{"formula": "clean copper (111) surface", "case": "reaction HfCl4 → HfCl3* + Cl* at a full inhibitor layer of CF3COOH (bound by CF3COOH → C2O2F3* + ½ H2; 6.1 per nm²), A = 1.48 nm² per cell", "xc": "r²SCAN+rVV10", "remark": "the inhibitors move aside, over an unknown barrier", "reacting Hf-Cl distance at the transition state [Å]": 2.86, "reacting Cl-Cu distance at the transition state [Å]": 2.81}
{"formula": "clean ruthenium (0001) surface", "case": "reaction HfCl4 → HfCl3* + Cl* at a full inhibitor layer of 3-hexyne (bound by hexyne → C6H9* + ½ H2; 3.2 per nm²), less one molecule per cell,, A = 1.57 nm² per cell", "xc": "r²SCAN+rVV10", "reacting Hf-Cl distance at the transition state [Å]": 3.20, "reacting Hf-Ru distance at the transition state [Å]": 3.02, "reacting Cl-Ru distance at the transition state [Å]": 2.43}
{"formula": "clean TiSi₂(001) with the C54 structure", "case": "reaction HfCl4 → HfCl3* + Cl* at a full inhibitor layer of butanal (bound by butanal → C4H7O* + H*; 3.8 per nm²), less one molecule per cell,, A = 1.57 nm² per cell", "xc": "r²SCAN+rVV10", "remark": "other bonds change too; the inhibitors move aside, over an unknown barrier; the slab has a lower form", "reacting Hf-Cl distance at the transition state [Å]": 3.38, "reacting Cl-Ti distance at the transition state [Å]": 2.31}